crystal & space group & case & functional & remark & defect formation enthalpy ΔH$_f$ [eV] \\
\hline
monoclinic Al$_5$Ag$_4$Ni & Pm & neutral aluminum vacancy (V$_{Al}$) (site 4 of 5), 40 atoms per supercell, pure elements as reference & r2SCAN meta-GGA & doubtful: it includes the strain energy of another functional's geometry & 0.60 \\
SrCu & Pnma & neutral Sr vacancy (site 2 of 2), 32-atom cell, Sr-rich & HSE06 hybrid DFT & doubtful: it includes the strain energy of another functional's geometry & 1.62 \\
monoclinic GaIn$_7$P$_7$Sb & Cm & neutral phosphorus vacancy (V$_{P}$) (site 4 of 7), 32 atoms per supercell, pure elements as reference & DFT-LDA & doubtful: it includes the strain energy of another functional's geometry & 2.26 \\
monoclinic InSc$_3$Y$_2$N$_6$ & Pm & neutral indium-on-scandium antisite defect (In$_{Sc}$) (site 2 of 3), 24 atoms per supercell, pure elements as reference & HSE06 hybrid DFT & doubtful: it includes the strain energy of another functional's geometry & 4.61 \\
tetragonal Zn$_3$CuHf$_4$ & P4/mmm & neutral zinc vacancy (V$_{Zn}$) (site 2 of 2), 32 atoms per supercell, pure elements as reference & HSE06 hybrid DFT & doubtful: it includes the strain energy of another functional's geometry & 1.90 \\
monoclinic Al$_2$Ge$_2$O$_7$ & P2$_1$/m & neutral germanium vacancy (V$_{Ge}$) (site 1 of 2), 44 atoms per supercell, pure elements as reference & r2SCAN+rVV10 & doubtful & 8.97 \\
La2Cu6P3 & P31m & neutral P-on-Cu antisite (7-fold site), 33-atom cell, from the pure elements & DFT (PBEsol) & - & 0.29 \\
Na2Pd3O4 & Immm & neutral Na vacancy, 36-atom cell, from the pure elements & r2SCAN meta-GGA & - & 2.45 \\
Ti6N2O & P-31m & neutral Ti vacancy, 27-atom cell, from the pure elements & PET-OMAD-S (machine-learned potential) & - & 3.08 \\
rhombohedral Zn$_5$Cd$_2$S$_7$ & R3m & neutral zinc vacancy (V$_{Zn}$) (site 1 of 5), 42 atoms per supercell, pure elements as reference & DFT-LDA & doubtful: it includes the strain energy of another functional's geometry & 4.20 \\
orthorhombic Zn$_2$Cd$_3$Mg$_3$O$_8$ & Amm2 & neutral zinc-on-magnesium antisite defect (Zn$_{Mg}$) (site 2 of 3), 32 atoms per supercell, pure elements as reference & HSE06 hybrid DFT & doubtful: it includes the strain energy of another functional's geometry & 2.66 \\
Ga4B3P7 & Cm & neutral P vacancy (site 5 of 7), 42-atom cell, from the pure elements & r2SCAN+D3(BJ) & - & 3.10 \\
tetragonal Al$_2$Ga$_2$Yb & I4/mmm & neutral gallium vacancy (V$_{Ga}$), 25 atoms per supercell, pure elements as reference & SOGGA & doubtful: it includes the strain energy of another functional's geometry & 0.99 \\
rhombohedral HgCdSeTe & R3m & neutral mercury-on-cadmium antisite defect (Hg$_{Cd}$), 28 atoms per supercell, pure elements as reference & DFT (PBEsol) & - & 0.54 \\
tetragonal CoLaAs$_2$ & I4/mmm & neutral cobalt vacancy (V$_{Co}$), 32 atoms per supercell, pure elements as reference & r2SCAN meta-GGA & doubtful: the cells may differ in a second way, such as a distortion that only some of them made, so their differences needn't come from the stated change & 0.28 \\
tetragonal AlZr$_2$Mg & P4/mmm & neutral aluminum-on-magnesium antisite defect (Al$_{Mg}$), 36 atoms per supercell, pure elements as reference & optB88-vdW & doubtful: it includes the strain energy of another functional's geometry & -0.77 \\
cubic CuF$_3$ & Im$\bar{3}$ & neutral fluorine vacancy (V$_{F}$), 32-atom supercell, F-rich conditions & r2SCAN meta-GGA & - & 1.53 \\
orthorhombic Ga$_3$In$_3$P$_4$As$_2$ & Pmm2 & neutral phosphorus-on-arsenic antisite defect (P$_{As}$) (next to 4 In), 24 atoms per supercell, pure elements as reference & r2SCAN+D3(BJ) & - & -0.08 \\
hexagonal ZnNb$_4$C$_2$P & P$\bar{6}$m2 & neutral niobium-on-zinc antisite defect (Nb$_{Zn}$), 32 atoms per supercell, pure elements as reference & r2SCAN meta-GGA & - & 1.06 \\
GeRhTe$_3$ & - & neutral rhodium vacancy (V$_{Rh}$) in a sheet, 30 atoms per supercell, pure elements as reference & r2SCAN meta-GGA & doubtful: a missing or small moment may come from starting with too little spin, or none & 3.08 \\
orthorhombic Rb$_2$AsP$_2$ & Fmmm & neutral rubidium vacancy (V$_{Rb}$) (8-fold site), 50 atoms per supercell, pure elements as reference & r2SCAN meta-GGA & - & 1.89 \\
tetragonal Pd$_9$Nb$_2$Sb & P4/mmm & neutral niobium vacancy (V$_{Nb}$), 24 atoms per supercell, pure elements as reference & DFT (PBEsol) & - & 1.62 \\
orthorhombic BaTeSe & Imm2 & neutral barium vacancy (V$_{Ba}$) (next to 3 Se and 4 Te), 36 atoms per supercell, pure elements as reference & DFT (PBEsol) & doubtful: it relaxed to a cell whose proportions differ from the given one's by over 8% & 4.79 \\
NbSi & P213 & neutral Nb vacancy, 32-atom cell, Si-rich & DFT-LDA & doubtful: it includes the strain energy of another functional's geometry & 2.89 \\